compound  space group  method  remark  result
CaNi2Si2  I4/mmm  r2SCAN  -  real part of the dielectric function at 633 nm -2.8; imaginary permittivity ε″ at 633 nm 8.0
Nb2Ni3B2  Cmmm  r2SCAN  -  cell volume per atom 11.1 Å³/atom
monoclinic CsBaPO₄  No. 11  HSE06  -  calculated E_g 6.21 eV
tetragonal Zr₂Pd₂CuAuIn₂  No. 115  r2SCAN  metallic, and in good metals electrons carry most of the heat  bulk/shear modulus ratio 3.95; longitudinal speed of sound 4.30 km s⁻¹; shear wave velocity 1.87 km s⁻¹; average acoustic velocity 2.11 km s⁻¹; θ_D 241 K; κ_ph,min 0.66 W/m·K
NbFe4Ir  F-43m  r2SCAN  -  ε_2^inter(3 eV) 16; ε_2^inter(5 eV) 11
NaLi2TiF8  P2/m  r2SCAN  -  nearest-neighbour bond length d(Ti–F) 1.87 Å; shortest F–F distance 1.93 Å; nearest-neighbour bond length d(Li–F) 2.00 Å; nearest-neighbour bond length d(Na–F) 2.29 Å
tetragonal LaYRu  No. 107  r²SCAN+rVV10  -  CIELAB lightness 77; a* coordinate in CIELAB color space 1; colour coordinate b* 1; chroma (C*_ab) 2
rhombohedral Ag₂GaAl₄  No. 166  r2SCAN  -  cell volume per atom 16.4 Å³/atom
rhombohedral FeRh₂Pd  No. 166  r2SCAN  -  real part of the dielectric function at 633 nm -19; imaginary permittivity ε″ at 633 nm 26
K4Ce3HfSe8  R-3m  r²SCAN+rVV10  -  cell volume per atom 29.5 Å³/atom
trigonal La₂Ga₆Sn  No. 164  r2SCAN  -  ε_2^inter(3 eV) 19; ε_2^inter(5 eV) 5.9
Li2Mg2US6  C2/m  r2SCAN  -  average atomic basin volume of lithium from Bader analysis 3.8 Å3; average atomic basin volume of magnesium from Bader analysis 5.7 Å3; average atomic basin volume of uranium from Bader analysis 16.9 Å3; average atomic basin volume of sulfur from Bader analysis 30.4 Å3
tetragonal BaPdSn₃  No. 107  r2SCAN  -  N(E_F) 0.35 per eV per atom
EuSb2F12  C2  r²SCAN+rVV10  -  Sb 5p orbital occupancy per atom 0.8; mean energy of the filled antimony 5p states measured from the Fermi level -9.23 eV; F 2p orbital occupancy per atom 5.4; mean energy of the filled fluorine 2p states measured from the Fermi level -7.13 eV
ScHfAu  C2/m  r2SCAN  -  nearest-neighbour bond length d(Hf–Au) 2.81 Å; nearest-neighbour bond length d(Sc–Au) 2.88 Å
tetragonal Rh₂NiAl  No. 123  r2SCAN  -  Rh 4d partial density of states at the Fermi level per eV per Rh atom 1.02; Ni 3d partial density of states at the Fermi level per eV per Ni atom 1.33; Al 3p partial density of states at the Fermi level per eV per Al atom 0.052